formula	space group	theory	relative energy E<sub>rel</sub> (reference: P-6m2 structure) [meV/atom]
ordered Mg<sub>0.5</sub>Zn<sub>0.5</sub>O	R-3m	DFT (PBEsol)	-6.54